GaAs, N$_{As}$-Zn$_{Ga}$ pair, charge -1, atom: As with 3 Ga at 2.43 to 2.46 Å and 1 Zn at 2.51 Å, 2.5 Å from the defect by PBEsol ΔSCF on r2SCAN geometries (remark: such values missed their lab check; one k-point can split like atoms by about 0.3 eV) -> ΔBE(As 3d) vs. defect-free bulk -0.48 eV